First-principles data

FeMnNaO5 in Cmc21
functional: r²SCAN
shear modulus: 52 GPa
Young's modulus: 128 GPa

Bi2GeTe4 in R-3m
functional: r2SCAN+rVV10
shear modulus: 22 GPa
Young's modulus: 54 GPa

BaN4Ti2Zn in P213
functional: r2SCAN+rVV10
formation energy: -1.3 eV per atom

NiPd2F6 in Pbca
functional: r2SCAN+U
net magnetic moment: 0.0 μB per atom